hydroxylated (1̄11) face of monoclinic-phase ZrO₂ bearing 4.5 bridging OH groups per square nanometer, surface Zr atom (bonded to 6 O, and to Cl of the adsorbate; 1.7 Å below the adsorbate-free surface's top heavy atom) beside reacted Cl2 (split into Cl (on Zr) and ClHO (with OH from the slab, on Zr)), adsorbate coverage of 0.75 per nm² / PBEsol ΔSCF on r2SCAN+rVV10 geometries (remark: its lab check passed, but had no case like this; other products may be lower; less sure for a transition metal in a compound) / core-level Zr 3d5/2 binding-energy shift (relative to the substrate's own line) 0.05 eV